Compound & Space group & Theory & Formation energy [eV per atom] & experiment \\
\hline
Sc$_2$RuTe$_2$ & I$\bar{4}$2d, #122 & DFT-r2SCAN & -0.99 & - \\
BaLu(BO$_3$)(CO$_3$) & P2$_1$/m, #11 & DFT-PBE & -2.65 & - \\
KVO3 & Cmcm & r²SCAN+U & -2.42 & KVO3 (orthorhombic, Pbcm): formation enthalpy -1170 kJ/mol \\
FeS & P42/mnm & r²SCAN+rVV10 & -0.49 & FeS (troilite, P-62c): formation enthalpy -100 kJ/mol (298.15 K) \\
D03 NdMg$_3$ & - & DFT-r2SCAN & -0.15 & - \\
LiLa$_2$RuO$_6$ & R$\bar{3}$, #148 & r²SCAN+rVV10 & -2.76 & - \\
Ba$_2$C$_2$O & P$\bar{3}$m1, #164 & DFT-PBE & -0.86 & - \\
Eu8Bi4H2O & I4/mmm & r²SCAN+rVV10 & -1.33 & - \\
K$_3$BF$_6$ & Fm$\bar{3}$m, #225 & DFT-HSE06 & -2.68 & - \\
NpSiO$_4$ & I4$_1$/amd, #141 & DFT-PBE & -2.87 & - \\
Co$_2$O(PO$_4$) & I4$_1$/amd, #141 & r²SCAN+U & -1.80 & - \\
Ta$_2$WOs$_3$ & P6$_3$/mmc, #194 & DFT-r2SCAN & -0.11 & - \\
NaTa$_3$O$_8$ & Ibam, #72 & DFT-r2SCAN & -3.02 & - \\
BaCaSbAs & P2$_1$2$_1$2$_1$, #19 & DFT-r2SCAN & -1.19 & - \\
T2-W$_5$SiB$_2$ & - & DFT-PBE & -0.27 & - \\
Ba$_2$MnSbO$_6$ & I4/mmm, #139 & DFT-r2SCAN & -2.45 & - \\
AgCoCl3 & R32 & r²SCAN+rVV10 & -0.86 & - \\
ZrFe$_4$P$_2$H & P$\bar{4}$n2, #118 & DFT-r2SCAN & -0.50 & - \\
LiCoGeO$_4$ & P4$_1$22, #91 & r²SCAN+U & -1.85 & - \\
CoVO3 & C2/m & DFT-r2SCAN & -2.00 & - \\
CuFeF$_5$ & C2/m, #12 & r²SCAN+U & -2.27 & - \\
Ir3Pt2Cu3 & P-6m2 & DFT-r2SCAN & -0.05 & - \\
CsTlTa2S6 & Cm & DFT-r2SCAN & -1.14 & - \\
Ca2LaBiO6 & P21 & DFT-PBE & -2.41 & - \\